First-principles data

transfer of one hydrogen atom from adsorbed CH₂C(CH)CH₂ to the Mo/N-terminated β-Mo₂N(001) surface to leave adsorbed CH₂C(C)CH₂ / harmonic transition-state theory on optB88-vdW//rev-vdW-DF2 (remark: the same calculation in rev-vdW-DF2 missed its lab check on barriers; the program warned about an electronic state) / log10(k_f/s⁻¹) at 200 °C 11.1 / log10(k_f/s⁻¹) at 300 °C 11.5 / log10(k_f/s⁻¹) at 400 °C 11.7 / log10 of the reverse reaction rate per site in s⁻¹ at unit coverages and 300 °C 9.3